DFT results

- tin(IV) oxide (I4/m), (100) surface plane, thickness t = 10.8 Å: PBE+D3 CBM depth below vacuum 6.9 eV; vs experiment: SnO2 (P42/mnm): electron affinity = 5 eV
- β-FeB (Pnma), (001) surface, 4.0 Å film: DFT (PBE) near-Fermi-level density of states (DOS, window half-width ≈ 0.2 eV) 0.366 states/eV per atom, near-EF spin polarization -44.52 %, largest atomic spin magnetic moment 2.232 μ_B
- Sr3CrN3 (P63/m), (0001) surface plane, thickness t = 13.1 Å: DFT (PBE) (remark: doubtful) near-Fermi-level density of states (DOS, window half-width ≈ 0.2 eV) 0.221 states/eV per atom
- ZnNi3O4 (R-3m), nickel-site aluminum, 1 out of 12: DFT (PBEsol) ΔE_sub -4.2 eV
- LaRu2P2 (I4/mmm), Se substituting for P, 1 in 10: DFT (PBE) (remark: doubtful: it includes the strain energy of another functional's geometry) ΔE_sub 1.3 eV
- 3R delafossite CuYO2: DFT (PBE) volume per atom 16 Å3/atom
- LuYO3 (C2/m): TPSS (remark: doubtful: it includes the strain energy of another functional's geometry) E_form -3.6 eV atom⁻¹
- calcium pernitride (I4/mmm), (100) surface plane, thickness t = 7.2 Å: DFT (PBE) WF 2.5 eV
- B1 manganous oxide, (001) surface plane, thickness t = 8.7 Å: PET-OMat-S (machine-learned potential) (remark: not the ground state) γ_surf 0.5 J/m2
- ordered Hf0.5Zr0.5Se2 (P-3m1), neutral selenium vacancy (next to 3 Hf), periodic cell with 24 atoms: DFT (PBE) (remark: doubtful: the moment doesn't fit the electron count, so bands are partly filled on this k-mesh) total magnetic moment per cell 1.168 μ_B, largest atomic spin magnetic moment 0.395 μ_B
- Rb2PdC2 (P-3m1), (11-20) surface plane, thickness t = 8.2 Å: DFT (PBE) CBM depth below vacuum 1.9 eV
- Cd2ZnSeTe2 (Imm2), (010) surface plane, thickness t = 6.5 Å: PBE0@PBE calculated smallest direct gap 2.675 eV
- HfSn3Ge2Si2O16 (P1): DFT (PBEsol) (remark: doubtful: the cell and its end members may not have kept one structure) enthalpy of mixing ΔH_mix from the C2 end members Sn2GeSiO8 and Hf2GeSiO8 10.88 meV atom⁻¹
- zinc-blende ZnS (F-43m), (110) surface plane, thickness t = 3.8 Å: HSE06+D3(BJ) calculated band gap 4.0 eV; vs experiment: bulk ZnS (β, F-43m): band gap = 3.54 eV (300 K)
- dicobalt germanide (Pnma): MS2 near-Fermi-level density of states (DOS, window half-width ≈ 0.4 eV) 0.609 states/eV per atom, near-EF spin polarization -13.81 %, largest atomic spin magnetic moment 1.075 μ_B
- ordered InTe0.5Se0.5 (P63mc), 2D form, N = 2 layers: rev-vdW-DF2 (remark: doubtful) CBM depth below vacuum 4.6 eV
- Ge3N4 (I-43d), neutral Ge interstitial, 28-atom cell, Ge-rich: PBEsol+D3 (remark: doubtful: it includes the strain energy of another functional's geometry) formation energy E_f 7.2 eV
- AgCdSb3 (I4mm): MACE-MPA-0 (machine-learned potential) (remark: doubtful: it includes the strain energy of another functional's geometry) E_form 0.1 eV atom⁻¹
- GeSi2C2Sn (Imm2), (100) surface plane, thickness t = 7.8 Å: DFT (PBEsol) γ_surf 1.7 J/m2
- Hf2Si2PI (P4mm), neutral hafnium vacancy (next to 4 I and 4 Si), 24-site supercell, all Δμ = 0 relative to the elemental phases: DFT (PBE) (remark: doubtful: it includes the strain energy of another functional's geometry) formation energy E_f 1.6 eV
- TiSnS3Se (P3m1): PBE+D3(BJ) unit cell dimension a 3.578 angstrom, c 11.55 angstrom
- platinum disulphide, 2D form: HSE03 calculated band gap 2.4 eV
- HfSn3O8 (C2/m): GW (G0W0 from PBE) calculated band gap 3.5 eV
- Cd3Zn5S5Se3 (Cm): DFT (PBE) mean bond length at the Zn site for 4-fold coordination 2.428 angstrom